DFT results

The reaction 1/2 H2(g) → H(surface) on clean (2×2) adatom-reconstructed Si(111) surface, with rest atoms, after uptake of 3.9 H atoms/nm² (surface unit cell of 1.53 nm²) was studied in r2SCAN+rVV10 (remark: this method missed its lab check on metals), where its average reaction energy from zero to this coverage equals -0.89 eV and its average ΔE of reaction over the coverage range from 2.6 per nm² to the present coverage equals -0.59 eV. The reaction 1/2 O2(g) → O(surface) on O-covered Cu(111) at a coverage of 9.1 O atoms/nm², starting from the clean surface (surface unit cell of 0.66 nm²) was studied in rev-vdW-DF2//r2SCAN+rVV10 (remark: r2SCAN+rVV10 missed its lab check; a rebuilt layer, which a real surface needn't reach), where its average reaction energy from zero to this coverage equals -1.58 eV and its average ΔE of reaction over the coverage range from 6.1 per nm² to the present coverage equals -1.62 eV. Within r2SCAN+rVV10, the reaction O(surface) + 1/2 S2(g) → S(surface) + 1/2 O2(g) on initially bare anatase TiO2(101), after replacing 5.2 O per nm² by S (1.16 nm² cell) (remark: not checked against measurements) is found to have an average reaction energy from zero to this coverage of 1.89 eV. The reaction H2O(g) → O(surface) + H2(g) on O-covered Al(100) at a coverage of 9.4 O atoms/nm², starting from the clean surface (surface unit cell of 1.27 nm²) was studied in rev-vdW-DF2//r2SCAN+rVV10 (remark: r2SCAN+rVV10 missed its lab check; a rebuilt layer, which a real surface needn't reach), where its average reaction energy from zero to this coverage equals -2.39 eV. Within r2SCAN+rVV10, the reaction HF(g) → HF(surface, split or whole) on alpha-cristobalite SiO2(101) bearing 4.9 × 10¹⁴ F atoms/cm², after subsequent adsorption of 1.2 × 10¹⁴ HF molecules/cm² (surface unit cell of 1.63 nm²) (remark: not checked against measurements; a rebuilt layer, which a real surface needn't reach) is found to have an average reaction energy from zero to this coverage of -0.51 eV and an average ΔE of reaction over the coverage range from 0.6 per nm² to the present coverage of -0.55 eV. The reaction N(surface) + 3/2 Cl2(g) → 3 Cl(surface) + 1/2 N2(g) on β-Si3N4(10-10) after exchange of 1.5 N/nm² for Cl at a Cl:N ratio of 3:1, starting from the bare surface (surface unit cell of 1.32 nm²) was studied in rev-vdW-DF2//r2SCAN+rVV10 (remark: not checked against measurements; a rebuilt layer, which a real surface needn't reach), where its average reaction energy from zero to this coverage equals -7.12 eV. The reaction OH(surface) + 1/2 F2(g) → F(surface) + 1/2 O2(g) + 1/2 H2(g) on hydroxylated m-HfO2 (-111) surface, terminal OH density 2.3 nm⁻² and bridging OH density 2.3 nm⁻², following replacement of 1.5 OH nm⁻² by F (surface unit cell of 1.31 nm²) was studied in RPBE//r2SCAN+rVV10 (remark: not checked against measurements), where its average reaction energy from zero to this coverage equals -0.94 eV. Within RPBE//r2SCAN+rVV10, the reaction HBr(g) → HBr(surface, split or whole) on clean (10-10) surface of AlN following HBr adsorption to a coverage of 1.1 molecules/nm² (surface unit cell of 0.93 nm²) (remark: not checked against measurements) is found to have an average reaction energy from zero to this coverage of -2.86 eV. Within rev-vdW-DF2//r2SCAN+rVV10, the reaction HF(g) → HF(surface, split or whole) on initially bare GaAs(110), after adsorbing 0.7 HF per nm² (1.35 nm² cell) (remark: r2SCAN+rVV10 missed its lab check on metals) is found to have an average reaction energy from zero to this coverage of -0.76 eV. The reaction Br(g) → Br(surface) on initially bare NiSi(010), in the setting Pnma, whose b is the shortest axis, after adsorbing 10.6 Br per nm² (1.13 nm² cell) was studied in RPBE//r2SCAN+rVV10 (remark: not checked against measurements; a rebuilt layer, which a real surface needn't reach; the starting surface has a lower form), where its average reaction energy from zero to this coverage equals -2.19 eV. Within RPBE//r2SCAN+rVV10, the reaction F(g) → F(surface) on MoS2 nanosheet one layer thick, carrying 1.4 F adatoms per square nanometre (surface unit cell of 1.40 nm²) (remark: not checked against measurements) is found to have an average reaction energy from zero to this coverage of -1.52 eV. Within RPBE//r2SCAN+rVV10, the reaction H2S(g) → S(surface) + H2(g) on S-covered Mo(110) at a coverage of 4.8 S atoms/nm², starting from the clean surface (surface unit cell of 0.84 nm²) (remark: r2SCAN+rVV10 missed its lab check) is found to have an average reaction energy from zero to this coverage of -2.53 eV. The reaction HCl(g) → HCl(surface, split or whole) on hydroxylated α-Al2O3(0001) (15.3 nm⁻² bridging OH) with 4.4 nm⁻² adsorbed HCl (surface unit cell of 1.37 nm²) was studied in HSE06//r2SCAN+rVV10 (remark: not checked against measurements), where its average reaction energy from zero to this coverage equals -0.47 eV and its average ΔE of reaction over the coverage range from 2.9 per nm² to the present coverage equals -0.32 eV. Within rev-vdW-DF2//r2SCAN+rVV10, the reaction S(g) → S(surface) on S-covered Ir(111) at a coverage of 5.2 S atoms/nm², starting from the clean surface (surface unit cell of 0.76 nm²) (remark: r2SCAN+rVV10 missed its lab check) is found to have an average reaction energy from zero to this coverage of -5.47 eV. The reaction F(g) → F(surface) on F-covered Ru(0001) at a coverage of 23.8 F atoms/nm², starting from the clean surface (surface unit cell of 0.76 nm²) was studied in rev-vdW-DF2//r2SCAN+rVV10 (remark: r2SCAN+rVV10 missed its lab check; a rebuilt layer, which a real surface needn't reach), where its average reaction energy from zero to this coverage equals -3.63 eV. The reaction OH(surface) + HF(g) → F(surface) + H2O(g) on hydroxylated wurtzite ZnO(0001) with 5.6 bridging OH per nm², in which 0.9 OH per nm² have been swapped for F (surface unit cell of 1.08 nm²) was studied in HSE06//r2SCAN+rVV10 (remark: not checked against measurements; the polar slab has an unscreened field), where its average reaction energy from zero to this coverage equals -0.46 eV.